Formula  Symmetry  System  Theory  Remark  ¹³⁹La isotropic hyperfine coupling constant [MHz]  b(¹³⁹La) (A∥ = a_iso + 2b) [MHz]
hexagonal La2O3  P-3m1  Mn on La's site, charge +1, spin 3/2, about Cs symmetry, nucleus: La with 7 O at 2.35 to 2.71 Å, 4.02 Å from the atom with the most spin, mean of 2 alike  HSE06  hardly checked against measurements for such a metal; this charge is never the stable one; the isotropic part lacks core polarization  6.70  0.79